IrPSe (space group P2₁3) was studied in r2SCAN, where its formation energy equals -0.74 eV atom⁻¹.
Within r2SCAN+rVV10, CsSrCdBr₅ (space group C2/c) is found to have a n(Cs 5p) per atom summed over filled states of 6.0, an occupied Cs 5p band center relative to the valence band maximum of -6.19 eV, a n(Cd 4d) per atom summed over filled states of 10, an occupied Cd 4d band center relative to the valence band maximum of -6.87 eV, a n(Br 4p) per atom summed over filled states of 5.7 and an occupied Br 4p band center relative to the valence band maximum of -0.87 eV.
RbFeP₃O₉ (space group P1) was studied in r2SCAN+U, where its d_NN(P–O) equals 1.48 angstrom, its d_NN(Fe–O) equals 2.10 angstrom and its d_NN(Rb–O) equals 2.86 angstrom.
NbCo₄In (space group F4̄3m) was studied in r2SCAN, where its Nb local moment equals -0.46 μ_B and its Co local moment equals 1.76 μ_B.
Within r2SCAN, Ca₂Ni₄ZnSb₃ (space group P4̄m2) is found to have a calcium 3d density of states at the Fermi energy per eV per calcium atom of 0.38, a nickel 3d density of states at the Fermi energy per eV per nickel atom of 0.57, a zinc 3d density of states at the Fermi energy per eV per zinc atom of 0.007, an antimony 5s density of states at the Fermi energy per eV per antimony atom of 0.025 and an antimony 5p density of states at the Fermi energy per eV per antimony atom of 0.37.
C14H24N2O16S2 (space group P-1) was studied in r2SCAN+rVV10, where its effective mass of holes at 7° to the bc-plane normal equals 8.1 m0 and its effective mass of holes at 17° to the ac-plane normal equals 36 m0.
SrCa2Zn4 (space group Immm) was studied in r2SCAN, where its Drude plasma energy ħΩ_p equals 4.65 eV, its rms Fermi velocity ⟨v_F²⟩^(1/2) equals 4.98 ×10⁵ m/s, its electrical resistivity times electron MFP equals 12.8 ×10⁻¹⁶ Ω m², its minimum plasma energy ħω_p equals 4.24 eV, its ω_p,max equals 5.19 eV and its ρ × λ (best axis) equals 10.3 ×10⁻¹⁶ Ω m².
Cs₂PCl₆ (space group Fm3̄m) was studied in r2SCAN+rVV10, where its formation energy equals -1.53 eV atom⁻¹.
Within HSE06, Cu₄OF₆ (space group P1) is found to have a calculated minimum direct band gap of 4.13 eV.
C24H18N10O10 (space group P-1) was studied in r2SCAN+rVV10, where its convex hull distance ΔE_hull equals 435 meV atom⁻¹, its cohesive energy (E_coh) equals 5.00 eV atom⁻¹ and its mass per unit volume equals 1.67 g cm⁻³.
Ge₃Si₂O(PO₄)₆ (space group P3̄1c) was studied in r2SCAN, where its n(Ge 4s) per atom summed over filled states equals 0.6, its occupied Ge 4s band center relative to the valence band maximum equals -9.75 eV, its n(Ge 4p) per atom summed over filled states equals 1.0, its occupied Ge 4p band center relative to the valence band maximum equals -6.55 eV, its n(Si 3p) per atom summed over filled states equals 0.9 and its occupied Si 3p band center relative to the valence band maximum equals -6.25 eV.
Within r2SCAN, ordered Zr₀.₅Ti₀.₅O₂ (space group P2/c) is found to have an average volume per atom of 10.6 A^3/atom.
Within r2SCAN shifted to the HSE06 gap, SrCaB₂O₅ (space group Pbca) is found to have a long-wavelength refractive index of 1.65, a high-frequency dielectric constant of 2.72, a refractive index at 589 nm of 1.66, a birefringence in the long-wavelength limit of 0.032, a birefringence at a wavelength of 589 nm of 0.033 and an Abbe number of 66.
Within r2SCAN+U shifted to the HSE06 gap, Fe₆OF₁₁ (space group Amm2) is found to have a calculated offset of the absorption onset above the band gap of 1.48 eV, a lowest photon energy with direct absorption coefficient α_dir ≥ 10 μm⁻¹ of 3.42 eV, a linear absorption coefficient (direct transitions, 589 nm) of 0.038 per μm and an ideal solar conversion efficiency of a 0.5 micron thick PV cell without phonon-assisted absorption of 3.9 %.
Nb₁₂Ga₃Sn (space group Pmmm) was studied in r2SCAN, where its maximum ρλ over the transport axes equals 13.1 ×10⁻¹⁶ Ω m².
Within r2SCAN shifted to the HSE06 gap, SrYCuS₃ (space group P2₁/m) is found to have a calculated offset of the absorption onset above the band gap of 0.88 eV, a lowest photon energy with direct absorption coefficient α_dir ≥ 10 μm⁻¹ of 3.57 eV, a linear absorption coefficient (direct transitions, 589 nm) of 0.27 per μm and an ideal solar conversion efficiency of a 0.5 micron thick PV cell without phonon-assisted absorption of 8.8 %.